First-principles data

1. Heusler Ru₂MnGa (Fm3̄m, #225), (100)-oriented surface, 2 Ru termination above MnGa and, on the other side, MnGa termination above 2 Ru: r²SCAN averaged surface energy E_surf 2.61 J/m^2, azimuthally averaged mean surface stress (tensile > 0) 0.9 N/m
2. CuAsS₂ (Pnma, #62): r2SCAN+rVV10 formation energy -0.23 eV/atom